| Crystal | Space group | System | Method | Remark | Surface energy [J/m²] |
|---|---|---|---|---|---|
| TaW3 | Immm | (010) surface, 6.7 Å film | MACE-MPA-0 (machine-learned potential) | - | 3.2 |
| BaLa₂Co(112̄0) slab | R3m, No. 160 | 4.1 Å thin film | PBEsol | - | 0.5 |
| Y₂Pd₆B(0001) slab | R3̄m, No. 166 | 13.9 Å thin film | HSE12s | doubtful: it includes the strain energy of another functional's geometry | 1.3 |
| NbCu₂(101̄0) slab | P6/mmm, No. 191 | 11.0 Å thin film | r2SCAN+D3(BJ)-ATM | - | 2.8 |
| Mg₄Ag₃Sn(112̄0) slab | R3̄m, No. 166 | 9.5 Å thin film | HSEsol | doubtful: it includes the strain energy of another functional's geometry | 0.8 |
| Y2PdSe | R-3m | (11-20) surface, 3.9 Å film | r2SCAN | - | 1.0 |
| Y₄AlSe₂(110) slab | Cmcm, No. 63 | 7.6 Å thin film | optPBE-vdW | doubtful: it includes the strain energy of another functional's geometry | 1.1 |
| AgCuSb(100) slab | I4/mmm, No. 139 | 8.3 Å thin film | LDA | doubtful: it includes the strain energy of another functional's geometry | 1.1 |
| Fe₃Pt(100) slab | I4/mmm, No. 139 | 3.7 Å thin film | MEAM (force field) | - | 2.6 |
| NiBiTe(112̄0) slab | P3m1, No. 156 | 8.0 Å thin film | PBEsol | - | 0.8 |
| IrBiTe(001) slab | P2₁3, No. 198 | 9.8 Å thin film | PBEsol | - | 1.0 |
| SrMg₂Rh(001) slab | Cmcm, No. 63 | 4.0 Å thin film | SOGGA | - | 0.9 |